- fluorinated monoclinic HfO2(-111), with 18.3 F per nm², then modified (O replaced by 2 F: 2.3 per nm²), recoil ejection of HfF from the surface, kick along the outward normal to the group HfF as a whole, which has 4 Hf-F and 1 Hf-O bonds to the surface and whose Hf lies 2.01 Å below the highest atom, 1.31 nm² cell at 0 K: r2SCAN meta-GGA (remark: not checked against measurements) energy to remove a neutral HfF fragment to infinity without any relaxation 20.79 eV